DFT results

crystal; space group; system; method; remark; electron work function [eV]
HfTe3; -; neutral Hf vacancy in a sheet, 32 atoms per supercell; DFT (PBE); -; 4.9
TiSSe; P3m1; 2D sheet, 2 layers thick; PBE+D3(BJ); doubtful; 5.5
CoSi2; -; (111) film, about 12 Å thick; PW91; -; 5.0
Heusler NbRu2Al (110); -; 4.3 Å thick; DFT-LDA; -; 4.9